{"compound": "NbNi4Rh", "space_group": "F-43m", "method": "DFT-r2SCAN", "remark": "metallic, and in good metals electrons carry most of the heat", "B/G ratio": 1.95, "longitudinal speed of sound [km s⁻¹]": 6.43, "v_t [km s⁻¹]": 3.55, "average acoustic velocity [km s⁻¹]": 3.96, "Debye temp. [K]": 514, "minimal lattice thermal conductivity (k_min) [W/m-K]": 1.4}